{"formula": "CNZr3", "sg": "#148", "xc": "WC", "electronic density of states near the Fermi level (within about 0.2 eV) [states/eV per atom]": 0.737}